Computed values

PBEsol run on In6Ga2BAl3Sb12 in P1 finished: mixing energy relative to In₂GaAlSb₄ and In₂BAlSb₄ in the Cm structure = -1.855 meV per atom